First-principles data

HSE06 hybrid DFT gives a monovacancy paired with a monovacancy in diamond-cubic Ge [No. 227] (at the measured lattice, charge -3, spin 1/2, about C1 symmetry, nucleus: Ge with 3 Ge at 2.49 to 2.53 Å, 4.29 Å from the atom with the most spin) (remark: probably depends on the cell's size; sensitive to the k-mesh) a local spin population from Voronoi analysis of -0.061 electrons, a s-orbital spin population in the atom's PAW sphere of -0.017 electrons and a spin-up minus spin-down p occupation in the atom's PAW sphere of -0.023 electrons. r2SCAN+rVV10//rev-vdW-DF2 gives the reaction WO(OH)* + H* → WO* + H2O* on Si-terminated tetragonal WSi2(112) (remark: this method puts whole depositions too far uphill) an energy change of the surface reaction, each species adsorbed on its own of 1.44 eV. DFT-LDA gives Ca-substituted polar orthorhombic ZrO$_2$ with Ca on 3.12% of cation sites and 1.56% of the O sites vacant to compensate it (biaxially strained (+2%) (001) film, one Zr$_{31}$CaO$_{63}$ special quasi-random supercell, monodomain state, direction 1 the long axis and direction 3 the polar axis, with P measured from fluorite) (remark: not checked against measurements) an e33 of -2.15 C/m2, an e31 of -1.91 C/m2, an e32 of -1.85 C/m2, an e15 of -0.38 C/m2 and an e24 of 0.59 C/m2. r2SCAN meta-GGA gives a Zn atom (bonded to 4 O; 3.35 Å from the defect) at interstitial H (charge -1; as a hydroxyl; nearest metals Zn at 2.5 Å, Ga at 2.6 Å, Zn at 2.6 Å, Ga at 2.8 Å and In at 2.8 Å) in amorphous InGaZnO$_4$ cooled from the melt at 270 K/ps (remark: not checked against measurements; a learned potential made the glass; it may ionize in a larger cell; metals trap two of the electrons, and in HSE06 such forms are almost never as stable as charge +1; without the cell's charged background, about 0.2 eV higher per unit of positive charge; with the core hole its sign may differ) an initial-state Zn 1s core-level binding energy shift relative to the Zn average in the defect-free film of -0.23 eV and a defect-induced initial-state shift in the Zn 1s binding energy of the same atom of 0.20 eV.